{"formula": "HfO2(-111) (monoclinic, hydroxylated, terminal OH 2.3/nm², bridging OH 2.3/nm²)", "case": "band of the symmetric Mo-O stretch of O bonded to Hf and Mo (one mode per cell) at the reacting site after the step O-MoO2Cl* + H2O → O-MoO2(OH)* + HCl (earlier: MoO2Cl2 binds at O-H and loses Cl as HCl), lateral cell size 1.3 nm²", "xc": "r2SCAN+rVV10", "remark": "not checked against measurements; the product may have lower forms", "integrated IR absorption intensity per cell, polarised along the surface normal [km/mol]": 30}
{"formula": "OH-terminated α-cristobalite SiO2(101) with 4.9 single Si-OH groups per nm²", "case": "band of the Si-O stretch of OH bonded to Ga and Si (one mode per cell) at the reacting site after the step O-SiMe3* + GaMe3 → O-GaMe2* + SiMe4 (earlier: SiMe3(NMe2) binds at O-H and loses NMe2 as HNMe2), lateral cell size 1.6 nm²", "xc": "r2SCAN+rVV10", "remark": "such values missed their lab check in r2SCAN+rVV10; the product may have lower forms", "vibrational frequency in the harmonic approximation [1/cm]": 861, "harmonic freq. (deuterated, H → D) [1/cm]": 861}